Computed values

We ran HSE06 on MnSiN2 (P63/mmc) (remark: not the ground state) and found that its polycrystalline shear modulus in the Voigt-Reuss-Hill approximation is 163.9 GPa, its Young's modulus (Voigt–Reuss–Hill average) is 396.1 GPa, its elastic stiffness constant C11 is 350.7 GPa, its elastic stiffness constant C12 is 86.46 GPa, its elastic stiffness constant C13 is 131.6 GPa and its elastic stiffness constant C33 is 796.4 GPa.
We ran evGW@r²SCAN on ordered GeSb2Se0.5Te3.5 (No. 6) (+1.12% shear deformation between [010] and [001]) (remark: doubtful) and found that its calculated electronic band gap is 0.41 eV.
When Mn3Cr5Fe3Si5 (No. 160) (-3% biaxial strain parallel to (0001)) is calculated with PET-OMat-S (machine-learned potential), the E(ε) − E(0) is 25.39 meV/atom and the mean in-plane stress σ∥ (positive = tensile) is -12.57 GPa.
We ran r2SCAN on InZnVF6 (No. 149) (spin-restricted) and found that its cell length a is 5.352 Å, its cell parameter along the c axis is 5.836 Å, its mass per unit volume is 3.959 g/cm^3 and its mean nearest-neighbour (NN) spacing is 2.043 Å.
We ran LDA on BaAlGeH (No. 156) (ε = +1.5% along [0001], all other strain components zero) and found that its effective mass of electrons is 0.25 m0.
When Hf11Mo (No. 71) is calculated with PET-MAD-S 1.6 (machine-learned potential), the E_f is 0.05 eV atom⁻¹.
We ran PBEsol on ordered PbGe0.2Sn0.8 (No. 160) and found that its volume per atom is 36.8 Å³ per atom.
We ran PBEsol on RuFe3Al4 (No. 123) and found that its electronic density of states near the Fermi level (within about 0.2 eV) is 1.000 states/eV per atom, its spin polarization P close to the Fermi level is -59.24 %, its polycrystalline shear modulus in the Voigt-Reuss-Hill approximation is 108.1 GPa, its Young's modulus (Voigt–Reuss–Hill average) is 272.9 GPa, its elastic stiffness constant C11 is 281.2 GPa and its elastic stiffness constant C12 is 131.9 GPa.
When SbB4N5 (I-4) (on the lattice of AlB4N5) is calculated with HSE06, the calculated electronic band gap is 0.71 eV.
When YRhC (No. 131) is calculated with PET-OMat-S (machine-learned potential), the E_f is -0.48 eV atom⁻¹.
When SnGeSSe3 (P21/m) (+4.5% biaxial strain in the (100) plane) is calculated with B1WC (remark: doubtful), the calculated direct band gap is 1.002 eV.
When SrMgZnF6 (No. 149) (+1% (0001) biaxial strain, out-of-plane dimension fixed) is calculated with PBEsol, the E(ε) − E(0) is 1.190 meV/atom and the mean in-plane stress σ∥ (positive = tensile) is 1.728 GPa.